First-principles data

| Formula | Symmetry | System | Method | Volume per atom [Å³/atom] |
|---|---|---|---|---|
| pyrochlore yttrium hafnate | - | - | PBE0 | 13.0 |
| Cd4In2SiAs6 | P212121 | no spin | r2SCAN+rVV10 | 25.4 |